Computed values

HSE06 run on HgZn3S4 in Amm2, Imm2 order finished: energy relative to the P-43m ordering = 7.559 meV atom⁻¹
SevenNet-l3i5 (machine-learned potential) run on tetragonal Au3NaTe4Zr in P-42m, #111 finished: energy relative to the P-43m ordering = 138.6 meV atom⁻¹